Task: estimate the LDA result for Si2PN (P2/m, No. 10) (remark: doubtful: it includes the strain energy of another functional's geometry).
Answer: excess enthalpy over a mechanical mixture of Pnnm SiN and Pnnm SiP 238.2 meV atom⁻¹

Q: What does r²SCAN+rVV10 give for Sn substituting for Ge (site 1 of 2) in γ-GeSe (P63mc) (1 in 16)?
A: The ΔE_sub is -0.19 eV.

Task: estimate the SevenNet-l3i5+D3(BJ) (machine-learned potential) result for a calcium dopant on a copper site in CuSiO3 (Pmma, No. 51) (sublattice concentration 1/8) (remark: not the ground state).
Answer: ΔE_sub -5.29 eV

Q: What does r2SCAN give for an aluminum dopant on a zinc site in Zn3Cu4 (R-3, No. 148) (sublattice concentration 1/12)?
A: The lattice parameter a is 10.90 Å, the lattice parameter c is 5.026 Å, the avg. dopant–NN distance (8 neighbors) is 2.531 Å and the ΔV_atom/V_atom is 0.232 %.

Q: What does LDA give for a two-dimensional (2D) nanosheet of Ga2InTeSe2 (Cm, No. 8) (1 layer thick) (remark: doubtful: it includes the strain energy of another functional's geometry)?
A: The heat of formation is -0.41 eV atom⁻¹.

Task: estimate the PBEsol result for Nb5Te4 (I4/m).
Answer: density of states N(E) averaged over approximately EF ± 0.4 eV 0.615 states/eV per atom

Task: estimate the PBEsol result for Zn3STe2 (Cc, No. 9).
Answer: harmonic mean of the directional hole effective masses 0.257 m₀

Task: estimate the r2SCAN result for a (110) slab of PtRhMnMg (roughly 9 angstroms thick).
Answer: net spin moment 1.19 μB/atom

Q: What does r2SCAN give for a manganese dopant on an indium site (11-fold site) in In3Ni2 (P-3m1, No. 164) (sublattice concentration 1/18)?
A: The lattice parameter a is 4.368 Å, the lattice parameter c is 5.278 Å, the avg. dopant–NN distance (11 neighbors) is 2.833 Å and the ΔV_atom/V_atom is -0.871 %.

Task: estimate the PBEsol result for ScLuO3 (Pnma, No. 62).
Answer: heat of formation -3.59 eV atom⁻¹

Q: What does MACE-MPA-0 (machine-learned potential) give for ZnAl2Ir6Nb3Ca3 (F222, No. 22)?
A: The heat of formation is -0.56 eV atom⁻¹.

Q: What does HSE06+D3(BJ) give for a phosphorus dopant on a germanium site in La2GeI2 (R-3m, No. 166) (sublattice concentration 1/7)?
A: The max. atomic spin moment ms is 0.039 μ_B.

Task: estimate the N12-SX result for PbCs2F2Cl2 (I4/mmm, No. 139).
Answer: computed band gap Eg 4.63 eV

Task: estimate the HSE12+SOC result for a (11-20) slab of ZnPd2Ba6 (roughly 8 angstroms thick, using the ordered phase's crystallographic axes, outermost barium atoms replaced by calcium) (remark: doubtful: so small a gap may close between the k-points).
Answer: computed band gap Eg 0.04 eV

Q: What does PBEsol give for Ta substituting for Sc (13-fold site) in Sc3Ge2 (R-3) (1 in 18)?
A: The density of states N(E) averaged over approximately EF ± 0.4 eV is 0.784 states/eV per atom.

Q: What does HSE06 give for a germanium dopant on a phosphorus site in a sheet of CaPS3 (sublattice concentration 1/6) (remark: doubtful: the cell's symmetry or starting geometry may have kept it from a lower structure)?
A: The computed largest energy gap near the Fermi level is 2.277 eV, the computed E_gap (HOMO-LUMO) is 1.248 eV and the max. atomic spin moment ms is 0.119 μ_B.

Task: estimate the TASK result for a neutral tin-site vacancy in a sheet of SnLiBr3 (supercell size: 20 atoms) (remark: doubtful).
Answer: E_vac − E_VBM 6.35 eV

Q: What does r2SCAN give for a neutral Po-on-Cu antisite in Ra2CuPoO6 (Fm-3m) (40-atom cell, from the pure elements)?
A: The E_f is -2.61 eV.

Task: estimate the HSE06 result for the neutral carbon self-interstitial in Ge2SiC (Pm, No. 6) (supercell size: 24 atoms).
Answer: density of states N(E) averaged over approximately EF ± 0.4 eV 0.049 states/eV per atom

Q: What does HISS give for the (110) Al3CuAg3 surface (I4mm, No. 107) (10.5-Å-thick slab) (remark: doubtful: it includes the strain energy of another functional's geometry)?
A: The surface energy σ is 0.95 J/m2.

Task: estimate the PBEsol result for AlV2C MAX phase (P63/mmc, No. 194).
Answer: density of states N(E) averaged over approximately EF ± 0.4 eV 0.534 states/eV per atom

Q: What does r2SCAN give for the (11-20) SnPdSe2 surface (R-3m, No. 166) (5.9-Å-thick slab)?
A: The surface energy σ is 0.41 J/m2.

Task: estimate the optPBE-vdW result for InAgS2 (Pmn21, No. 31).
Answer: density of states N(E) averaged over approximately EF ± 0.4 eV 0.076 states/eV per atom

Q: What does r2SCAN give for LiFePb2O6 (C2/c) (remark: not the ground state)?
A: The max. atomic spin moment ms is 3.995 μ_B.

Task: estimate the LC-ωPBE result for SrPbZr3O8 (Cm).
Answer: aggregate shear-wave velocity VS 2.783 km s⁻¹ and elastic Debye temperature θD 371.1 K

Task: estimate the HSE06 result for a neutral silicon-on-tin antisite defect (next to 3 C and 1 Si) in Sn2Si9C (P3m1, No. 156) (supercell size: 36 atoms).
Answer: density of states N(E) averaged over approximately EF ± 0.4 eV 0.111 states/eV per atom

Task: estimate the r2SCAN result for FeHfScMg (P4mm, No. 99).
Answer: density of states N(E) averaged over approximately EF ± 0.4 eV 0.710 states/eV per atom

Task: estimate the PET-MAD-S 1.6 (machine-learned potential) result for In2Ca2SrGe (Cmcm, No. 63).
Answer: heat of formation -0.62 eV atom⁻¹

Task: estimate the r2SCAN result for the (100) Hg3SnS4 surface (I-42m, No. 121) (9.0-Å-thick slab).
Answer: workfunction 4.34 eV

Task: estimate the PBEsol result for LaAuPH (P3m1).
Answer: C44 60.26 GPa, VRH Poisson's ratio 0.261, aggregate compressional wave velocity VP 4.317 km s⁻¹, aggregate shear-wave velocity VS 2.454 km s⁻¹ and elastic Debye temperature θD 315.6 K

Q: What does r²SCAN+rVV10 give for Ni3Co3IrMo (P-4m2, No. 115)?
A: The density of states N(E) averaged over approximately EF ± 0.4 eV is 0.986 states/eV per atom, the spin polarization near EF is -7.77 % and the max. atomic spin moment ms is 1.790 μ_B.

Task: estimate the HSE06 result for MnBaS2O8 (R-3, No. 148).
Answer: computed largest energy gap near the Fermi level 6.310 eV, computed E_gap (HOMO-LUMO) 6.310 eV and max. atomic spin moment ms 4.514 μ_B